According to r2SCAN+rVV10, a single Zn adatom on Si(111), with one F on each top Si atom (remark: an idealized termination) has a d_min(adatom–F) at the lowest-energy adsorption site of 3.35 Å, a height above the topmost atom of the clean surface at the most stable adsorption site of 2.48 Å, a QTAIM (Bader) charge at the minimum-energy site of 0.06 e and an adatom local spin magnetic moment, magnitude, by Hirshfeld analysis at the energetically most favourable site of 0.00 Bohr magnetons.